{"formula": "transition state in the aqueous cleavage of the Ti-N bond of Ti(OOH)(OH)2-NHTi(OH)3 (a cluster model of titanium nitride in peroxide) by acid hydrolysis with H3O⁺", "case": "3 further explicit waters, etchant at 1 mol/L, hydrolysis; at this point: Ti-N breaks", "xc": "B3LYP-D4/C-PCM", "Ti-N distance (bond to the leaving group) [Å]": 2.573, "magnitude of the imaginary frequency [cm-1]": 138}
{"formula": "gas-phase reaction Ti(N(CH3)2)4 + cyclo[NHSiH2NHSiH2] → Ti(NHSiH2NHSiH2N(CH3)2)(N(CH3)2)3", "case": "second reactant: a molecular model of a silazane ring of two Si; surface modeled: silicon nitride", "xc": "ωB97X-D3(BJ)", "Ti-N distance (broken bond, in the product) [Å]": 4.27, "Ti-N Mayer bond order (broken bond, in the product)": 0.00, "Ti-N distance (new bond in the product) [Å]": 1.95, "Ti-N Mayer bond order (new bond in the product)": 0.90, "Si-N distance (new bond in the product) [Å]": 1.72, "Si-N Mayer bond order (new bond in the product)": 1.07}